According to MACE-MPA-0 (machine-learned potential), TiAlCu2 (space group P4/nmm) has a lowest optical phonon at the zone centre (negative if imaginary) of 83.36 cm⁻¹. At the r²SCAN level, CdSn<sub>4</sub>SeTe<sub>4</sub> (space group I4mm) (remark: without LO-TO splitting) shows a top optical phonon of 136 cm⁻¹. At the r²SCAN level, In<sub>4</sub>Bi (space group P-3m1) (+0.8% uniaxial strain parallel to [1-100]) shows a density of states within about 0.2 eV of the Fermi level of 0.418 states/eV per atom, an energy relative to the unstrained cell of 0.115 meV/atom and a uniaxial stress, positive in tension of 0.171 GPa. According to vdW-DF3-opt2, Sc<sub>3</sub>InO (space group Pm-3m) has a computed band gap of 0.00 eV. At the r²SCAN level, Sr<sub>2</sub>AuO<sub>2</sub>F (space group R-3m) shows an energy of formation of -2.58 eV per atom. At the r²SCAN level, Sn<sub>9</sub>Si (space group R3m) (+1% (0001) biaxial strain) shows a lattice constant a of 4.615 Å, a lattice constant c of 55.67 Å, a density of 5.320 g/cm³, a mean distance to the nearest neighbour of 2.782 Å, a shortest distance from Sn to its first shell of neighbours of 2.614 Å and a longest distance from Sn to its first shell of neighbours of 2.853 Å. At the vdW-DF3-opt1 level, NiAuTe (space group F-43m) (remark: without LO-TO splitting) shows a top optical phonon of 179 cm⁻¹. According to rSCAN, NiCuAl2 (space group P3m1) has a volume of 13.1 Å³ per atom. According to GGA-PBEsol, KLuSe<sub>2</sub> (space group P-3m1) (-1% (10-10) biaxial strain) has a volume of 27.0 Å³ per atom. According to r²SCAN, Ag<sub>2</sub>CuSiTe<sub>4</sub> (space group I-42m) (+1% uniaxial strain parallel to [001]) has a volume of 28.7 Å³ per atom. According to r²SCAN, karrooite (MgTi<sub>2</sub>O<sub>5</sub>) (space group Cmcm) has a lowest optical phonon at the zone centre (negative if imaginary) of 120.5 cm⁻¹, a mean lattice thermal conductivity at 300 K of 9.630 W/(m K) and a mean lattice thermal conductivity at 300 K with a single isotope of each element of 9.669 W/(m K). According to GGA-PBEsol, MgCd3S2Se2 (space group Pm) has a mean electron mass of 0.12 electron masses.